Calculated properties

Within r2SCAN, tetragonal Hf₂Zr₄Ni₅Ru (I4mm, No. 107) is found to have a mass density of 9.450 g/cc, a mean NN distance of 2.724 Å, an a of 4.502 Å, a lattice constant c of 19.36 Å, an average bond length from Ru to its 8 closest atoms of 2.779 Å and an average bond length from Ni to its 8 closest atoms of 2.769 Å.
SrZnP (C2/m) was studied in HSE06, where its mass density equals 4.269 g/cc, its mean NN distance equals 2.691 Å, its a equals 10.29 Å, its unit-cell parameter b equals 4.250 Å, its lattice constant c equals 6.651 Å and its β angle of the conventional unit cell equals 100.3 degrees.
monoclinic VNb₄ (C2/m, No. 12) was studied in r2SCAN, where its mass density equals 8.201 g/cc, its mean NN distance equals 2.744 Å, its a equals 13.36 Å, its unit-cell parameter b equals 4.577 Å, its lattice constant c equals 2.825 Å and its β angle of the conventional unit cell equals 97.97 degrees.
tetragonal In₃PTe₂ (I4/mmm, No. 139) was studied in PBEsol, where its mass density equals 6.699 g/cc, its mean NN distance equals 2.807 Å, its a equals 4.163 Å, its lattice constant c equals 18.04 Å and its mean bond length between the P site and its 6 nearest neighbours equals 2.845 Å.
Within r2SCAN, rhombohedral Mg₄SnSe₂Te₃ (R3m, No. 160) is found to have a mass density of 4.981 g/cc, a mean NN distance of 2.904 Å, an a of 4.128 Å, a lattice constant c of 51.28 Å and a mean bond length between the Mg site and its 6 nearest neighbours of 2.887 Å.
Within r2SCAN, tetragonal SrZn₄ (I4/mmm, No. 139) is found to have a mass density of 5.967 g/cc, a mean NN distance of 2.602 Å, an a of 6.258 Å, a lattice constant c of 4.962 Å and a mean bond length between the Zn site and its 10 nearest neighbours of 2.957 Å.
Within r2SCAN, tetragonal Fe₂CoZn (P4mm, No. 99) is found to have a mass density of 8.205 g/cc, a mean NN distance of 2.477 Å, an a of 2.984 Å, a lattice constant c of 5.363 Å and a d_avg (Fe site to first-shell neighbours) of 2.598 Å.
Within HSE06, trigonal RbNaAg₂Se₂ (P-3m1, No. 164) is found to have a mass density of 5.126 g/cc, a mean NN distance of 2.879 Å, an a of 4.553 Å, a lattice constant c of 8.701 Å and a mean bond length between the Rb site and its 12 nearest neighbours of 3.668 Å.
MgHg2O3 (P3m1) was studied in r2SCAN, where its mass density equals 8.500 g/cc, its mean NN distance equals 2.078 Å, its a equals 3.421 Å, its lattice constant c equals 9.127 Å and its mean bond length between the Hg site and its 4 nearest neighbours equals 2.255 Å.
Within PBEsol, orthorhombic La₂NiGa (Amm2, No. 38) is found to have a mass density of 7.057 g/cc, a mean NN distance of 2.633 Å, an a of 4.232 Å, a unit-cell parameter b of 4.584 Å, a lattice constant c of 9.854 Å and a mean bond length between the Ni site and its 2 nearest neighbours of 2.407 Å.
triclinic Cu₃AgSi₂Se₆ (P1, No. 1) was studied in HSE06, where its mass density equals 5.209 g/cc, its mean NN distance equals 2.333 Å, its a equals 6.481 Å, its unit-cell parameter b equals 6.834 Å, its lattice constant c equals 6.848 Å and its average bond length from Cu to its 4 closest atoms equals 2.450 Å.
RbLiZn3O4 (Cm) was studied in HSE06, where its mass density equals 5.098 g/cc, its mean NN distance equals 2.049 Å, its a equals 11.62 Å, its unit-cell parameter b equals 3.377 Å, its lattice constant c equals 8.206 Å and its β angle of the conventional unit cell equals 134.5 degrees.
Within PBEsol, L12 VRh₃ is found to have a mass density of 11.28 g/cc, a mean NN distance of 2.655 Å, an a of 3.755 Å and a mean bond length between the Rh site and its 12 nearest neighbours of 2.655 Å. In experiments on it, a = 3.795 Å (L1_2).
Cs2CN2 (C2/m) was studied in HSE06, where its mass density equals 4.119 g/cc, its mean NN distance equals 2.003 Å, its a equals 6.462 Å, its unit-cell parameter b equals 6.372 Å, its lattice constant c equals 6.314 Å and its β angle of the conventional unit cell equals 108.5 degrees.
Within r2SCAN, SbTeO (I4/mmm) is found to have a mass density of 6.621 g/cc, a mean NN distance of 2.455 Å, an a of 3.970 Å, a lattice constant c of 16.89 Å and a d_avg (Te site to first-shell neighbours) of 2.739 Å.
Within r2SCAN, cubic SnGe (F-43m, No. 216) (-1.5% biaxial strain parallel to (110)) is found to have a mass density of 5.646 g/cc, a mean NN distance of 2.626 Å, a shortest Ge nearest-neighbour distance of 2.626 Å, a longest Ge–neighbour distance in the first coordination sphere of 2.643 Å and a strain perpendicular to the (110) plane of 0.845 %.
rhombohedral Pb₃MgSe₄ (R-3m, No. 166) was studied in PBEsol, where its mass density equals 7.566 g/cc, its mean NN distance equals 2.945 Å, its a equals 4.197 Å, its lattice constant c equals 41.51 Å and its mean bond length between the Mg site and its 6 nearest neighbours equals 2.811 Å.
monoclinic AlGa₄NPAs₃ (Cm, No. 8) was studied in r2SCAN, where its mass density equals 4.888 g/cc, its mean NN distance equals 2.236 Å, its a equals 12.64 Å, its unit-cell parameter b equals 3.827 Å, its lattice constant c equals 9.342 Å and its β angle of the conventional unit cell equals 120.0 degrees.
Within r2SCAN, monoclinic K₂RbSc₃Te₆ (Cm, No. 8) is found to have a mass density of 4.413 g/cc, a mean NN distance of 3.098 Å, an a of 7.447 Å, a unit-cell parameter b of 12.90 Å, a lattice constant c of 8.701 Å and a β angle of the conventional unit cell of 106.6 degrees.
Within r2SCAN, chalcopyrite ZnSnN₂ is found to have a mass density of 6.534 g/cc, a mean NN distance of 2.057 Å, an a of 4.745 Å, a lattice constant c of 9.575 Å and a mean bond length between the N site and its 4 nearest neighbours of 2.061 Å.
rhombohedral AuCuBr₆ (R-3, No. 148) was studied in r2SCAN, where its mass density equals 5.697 g/cc, its mean NN distance equals 2.541 Å, its a equals 6.579 Å, its lattice constant c equals 17.26 Å and its mean bond length between the Br site and its 2 nearest neighbours equals 2.556 Å.
orthorhombic ZrTiNi₄Si₄ (Cmmm, No. 65) was studied in r2SCAN, where its mass density equals 6.124 g/cc, its mean NN distance equals 2.364 Å, its a equals 5.209 Å, its unit-cell parameter b equals 9.731 Å, its lattice constant c equals 5.202 Å and its average bond length from Zr to its 16 closest atoms equals 2.949 Å.
Within r2SCAN, Ta2V2CN3 (P3m1) is found to have a mass density of 10.88 g/cc, a mean NN distance of 2.134 Å, an a of 2.876 Å, a lattice constant c of 11.03 Å and a mean bond length between the V site and its 6 nearest neighbours of 2.110 Å.
Within r2SCAN, NbRu5Si4 (P4/mmm) is found to have a mass density of 9.078 g/cc, a mean NN distance of 2.511 Å, an a of 2.911 Å, a lattice constant c of 15.34 Å and a mean bond length between the Nb site and its 14 nearest neighbours of 2.898 Å.
Within r2SCAN, orthorhombic Sr₂C₃ (Pnnm, No. 58) is found to have a mass density of 3.484 g/cc, a mean NN distance of 1.861 Å, an a of 5.859 Å, a unit-cell parameter b of 7.225 Å, a lattice constant c of 4.758 Å and a mean bond length between the Sr site and its 5 nearest neighbours of 2.718 Å.
rhombohedral Cd₂Pt₃Si (R-3m, No. 166) was studied in r2SCAN, where its mass density equals 13.94 g/cc, its mean NN distance equals 2.575 Å, its a equals 5.527 Å, its lattice constant c equals 11.32 Å and its mean bond length between the Pt site and its 12 nearest neighbours equals 2.842 Å.
tetragonal TiNiCuSi₂ (I-4m2, No. 119) was studied in r2SCAN, where its mass density equals 5.766 g/cc, its mean NN distance equals 2.367 Å, its a equals 3.588 Å, its lattice constant c equals 10.12 Å and its mean bond length between the Ti site and its 16 nearest neighbours equals 2.939 Å.
Within r2SCAN, cubic Pd₂P (Fm-3m, No. 225) is found to have a mass density of 8.790 g/cc, a mean NN distance of 2.464 Å, an a of 5.690 Å and a mean bond length between the Pd site and its 4 nearest neighbours of 2.464 Å.
Within r2SCAN, tetragonal Sc₃Zr (P4/mmm, No. 123) is found to have a mass density of 3.847 g/cc, a mean NN distance of 3.207 Å, an a of 3.244 Å, a lattice constant c of 9.272 Å and a mean bond length between the Sc site and its 12 nearest neighbours of 3.271 Å.
tetragonal BaSr₂Mg (P4mm, No. 99) was studied in r2SCAN, where its mass density equals 2.830 g/cc, its mean NN distance equals 3.835 Å, its a equals 4.327 Å, its lattice constant c equals 10.56 Å and its mean bond length between the Mg site and its 8 nearest neighbours equals 3.701 Å.
Within r2SCAN, tetragonal Sc₂SbO₂ (I4/mmm, No. 139) is found to have a mass density of 4.893 g/cc, a mean NN distance of 2.325 Å, an a of 3.625 Å, a lattice constant c of 12.59 Å and a mean bond length between the Sc site and its 4 nearest neighbours of 2.070 Å.
CaLaPdCu (F-43m) was studied in r2SCAN, where its mass density equals 6.247 g/cc, its mean NN distance equals 3.111 Å, its a equals 7.185 Å and its mean bond length between the Pd site and its 8 nearest neighbours equals 3.111 Å.